Computed values

Calculations on Mg3Hf2Ta2S8 [No. 8] with PBEsol yield a formation energy of -1.4 eV per atom.